Calculated properties

Task: estimate the DFT-PBE result for Ba3GeO5 [I4/mcm] (+1.5% biaxial strain in the (001) plane, other dimensions held).
Answer: calculated bandgap energy 2.78 eV

Q: What does DFT-PBE give for HfNb2V3N6 [P3m1, #156]?
A: The calculated bandgap energy is 0.00 eV.